At the r2SCAN+rVV10 level, Si₀.₃₅N₀.₃₃H₀.₂₁C₀.₁₁ glass (density 2.278 g/cm³) (remark: a learned potential made the glass) shows a harmonic heat capacity (500 K) of 1.11 J/(g K) and a harmonic heat capacity (600 K) of 1.20 J/(g K).
At the r2SCAN+rVV10 level, Al₀.₆₈Lu₀.₃₂O₁.₅ glass (remark: a learned potential made the glass) shows a harmonic heat capacity (500 K) of 0.540 J/(g K) and a harmonic heat capacity (600 K) of 0.564 J/(g K).
According to r2SCAN+rVV10, amorphous Ge42S58 (remark: a learned potential made the glass) has a harmonic heat capacity (100 K) of 0.273 J/(g K), a harmonic heat capacity (150 K) of 0.357 J/(g K), a harmonic heat capacity (200 K) of 0.407 J/(g K), a harmonic heat capacity (250 K) of 0.438 J/(g K), a harmonic heat capacity (300 K) of 0.456 J/(g K) and a harmonic heat capacity (400 K) of 0.477 J/(g K).
According to r2SCAN+rVV10, Ga₂₃Sb₃₀Te₄₇ glass (remark: a learned potential made the glass) has a harmonic heat capacity (500 K) of 0.219 J/(g K) and a harmonic heat capacity (600 K) of 0.220 J/(g K).
According to r2SCAN+rVV10, Al₀.₄Si₀.₃Mg₀.₂₃P₀.₀₇O₁.₆₀₅ glass (remark: a learned potential made the glass) has a harmonic heat capacity (500 K) of 1.01 J/(g K) and a harmonic heat capacity (600 K) of 1.06 J/(g K).
According to r2SCAN+rVV10, amorphous Zr48Ta29Al18Si5 oxide (remark: a learned potential made the glass) has a harmonic heat capacity (100 K) of 0.158 J/(g K), a harmonic heat capacity (150 K) of 0.245 J/(g K), a harmonic heat capacity (200 K) of 0.315 J/(g K), a harmonic heat capacity (250 K) of 0.368 J/(g K), a harmonic heat capacity (300 K) of 0.408 J/(g K) and a harmonic heat capacity (400 K) of 0.461 J/(g K).
According to r2SCAN+rVV10, Si₀.₃₉Y₀.₃₆Al₀.₂₅OxNy glass (N/(N+O) = 0.2) (remark: a learned potential made the glass) has a harmonic heat capacity (100 K) of 0.208 J/(g K), a harmonic heat capacity (150 K) of 0.330 J/(g K), a harmonic heat capacity (200 K) of 0.429 J/(g K), a harmonic heat capacity (250 K) of 0.509 J/(g K), a harmonic heat capacity (300 K) of 0.573 J/(g K) and a harmonic heat capacity (400 K) of 0.662 J/(g K).
At the r2SCAN+rVV10 level, amorphous Sn80Zr14Zn6 oxide (remark: a learned potential made the glass) shows a harmonic heat capacity (100 K) of 0.159 J/(g K), a harmonic heat capacity (150 K) of 0.240 J/(g K), a harmonic heat capacity (200 K) of 0.305 J/(g K), a harmonic heat capacity (250 K) of 0.353 J/(g K), a harmonic heat capacity (300 K) of 0.388 J/(g K) and a harmonic heat capacity (400 K) of 0.433 J/(g K).
At the r2SCAN+rVV10 level, Si₀.₅La₀.₂₅Zr₀.₂₅O₁.₈₇₅ glass (remark: a learned potential made the glass) shows a harmonic heat capacity (100 K) of 0.200 J/(g K), a harmonic heat capacity (150 K) of 0.299 J/(g K), a harmonic heat capacity (200 K) of 0.377 J/(g K), a harmonic heat capacity (250 K) of 0.438 J/(g K), a harmonic heat capacity (300 K) of 0.486 J/(g K) and a harmonic heat capacity (400 K) of 0.554 J/(g K).
According to r2SCAN+rVV10, Pb₀.₅Bi₀.₃Te₀.₂O₁.₃₅ glass (remark: a learned potential made the glass) has a harmonic heat capacity (500 K) of 0.257 J/(g K) and a harmonic heat capacity (600 K) of 0.262 J/(g K).
At the r2SCAN+rVV10 level, amorphous Ge21S65Te14 (remark: a learned potential made the glass) shows a harmonic heat capacity (100 K) of 0.253 J/(g K), a harmonic heat capacity (150 K) of 0.324 J/(g K), a harmonic heat capacity (200 K) of 0.368 J/(g K), a harmonic heat capacity (250 K) of 0.395 J/(g K), a harmonic heat capacity (300 K) of 0.413 J/(g K) and a harmonic heat capacity (400 K) of 0.433 J/(g K).
At the r²SCAN level, non-crystalline B₁₄Fe₇₇P₉ (remark: a learned potential made the glass) shows a harmonic heat capacity (500 K) of 0.497 J/(g K) and a harmonic heat capacity (600 K) of 0.505 J/(g K).